1. ZrV2WN2 in Pmma: PBEsol volume 11.6 Å³/atom
2. cubic CsNa$_2$Bi in Fm$\bar{3}$m, (110)-oriented surface, slab thickness = 8.6 Å: r²SCAN ionization energy 2.82 eV
3. tetragonal Mo$_2$IrCo in P4/mmm, (110)-oriented surface, slab thickness = 5.7 Å: HISS (remark: doubtful: it includes the strain energy of another functional's geometry) surface energy 3.72 J/m2
4. tetragonal K$_2$TiFeO$_6$ in P4mm, Pb-on-Ti substitution, on 1 of 4 sublattice sites: r²SCAN lattice constant a 3.625 Å, lattice constant c 10.76 Å, mean distance from the doped site to its 5 nearest neighbours 2.103 Å, change in volume per atom 2.473 %
5. tetragonal InGa$_2$Sn in P4/nmm: HSE06 (remark: doubtful) density of states within about 0.2 eV of the Fermi level 0.463 states/eV per atom
6. rhombohedral NaRhSe$_2$ in R$\bar{3}$m, Cr-on-Rh substitution, on 1 of 7 sublattice sites: ωB97X calculated widest gap near the Fermi level 5.762 eV, calculated gap between filled and empty levels 5.762 eV, net spin moment of the cell 3 μB, largest spin moment on one atom 3.061 μB
7. orthorhombic Cu$_2$GeS$_2$Te in Imm2, (100)-oriented surface, slab thickness = 3.9 Å: HSE06 (remark: doubtful: it includes the strain energy of another functional's geometry) surface energy 0.25 J/m2
8. hexagonal Ti$_2$Pt$_3$Pd$_3$ in P6$_3$/mmc, neutral antisite Pt on the Pd sublattice, 48-atom host supercell: r²SCAN density of states within about 0.4 eV of the Fermi level 0.362 states/eV per atom
9. tetragonal TiMnO$_4$ in I$\bar{4}$m2, (100)-oriented surface, slab thickness = 5.6 Å: HSE06 calculated band gap 1.77 eV
10. orthorhombic Cs$_2$PdH$_2$ in Pnnm: HSE06 (remark: doubtful) hole mass (harmonic mean over directions) 1.792 m_e
11. trigonal BaRhO$_6$I in P312, (11$\bar{2}$0)-oriented surface, slab thickness = 7.9 Å: HSE06 calculated band gap 2.27 eV
12. monoclinic La$_2$PtCuGe$_4$ in C2, K-on-La substitution (next to 4 Cu, 10 Ge and 1 Pt), on 1 of 8 sublattice sites: r2SCAN+SOC density of states within about 0.4 eV of the Fermi level 0.337 states/eV per atom
13. Mn2AlO6 in P-31m, (10-10) surface, 8.1 Å film: r²SCAN surface energy 2.07 J/m2
14. AgHg2AlS4 in I-42m: PBEsol volume 22.9 Å³/atom
15. Zr6RhAl2 in P-62m, Hg substituting for Al, 1 in 6: r²SCAN lattice constant a 8.022 Å, lattice constant c 3.362 Å, mean distance from the doped site to its 11 nearest neighbours 3.097 Å, change in volume per atom 0.602 %
16. tetragonal V$_2$MoRu in P4/mmm, neutral vanadium vacancy, 32-atom supercell, elemental reference states: LDA (remark: doubtful: it includes the strain energy of another functional's geometry) defect formation energy 3.46 eV
17. trigonal Pd$_3$Ni$_3$Ge$_2$Si in P31m, neutral antisite Ge on the Ni sublattice, 27-atom host supercell: HSE06 density of states within about 0.4 eV of the Fermi level 0.225 states/eV per atom
18. Ti4Nb3 in I4/mmm, (101) surface, 9.7 Å film: HSEsol density of states within about 0.2 eV of the Fermi level 1.092 states/eV per atom
19. tetragonal PtPd$_2$Ni$_9$ in P4/mmm, Ag-on-Pt substitution, on 1 of 4 sublattice sites: PBEsol density of states within about 0.4 eV of the Fermi level 1.478 states/eV per atom, spin polarisation near the Fermi level -60.64 %, net spin moment of the cell 28.04 μB, largest spin moment on one atom 0.726 μB
20. tetragonal Pt$_3$Cu$_4$ in I4/mmm, (001)-oriented surface, slab thickness = 12.1 Å: PBEsol work function 5.75 eV
21. monoclinic RuBi$_2$O$_6$ in C2/m, S-on-Bi substitution (8-fold site), on 1 of 8 sublattice sites: BEEF-vdW density of states within about 0.4 eV of the Fermi level 0.417 states/eV per atom
22. trigonal Ru$_2$CoAg in P3m1: PBEsol bulk modulus 223 GPa
23. CaCu$_4$Zn$_2$, thin (101)-oriented layer, slab thickness of about 8 Å, indexed in the ordered cell, Cu atoms nearest the surface replaced with Mn: HSE06 net moment 1.25 μB/atom
24. OsAl, (110) film, about 11 Å thick, with Ir for the outermost Os: PBEsol+SOC calculated band gap 0.00 eV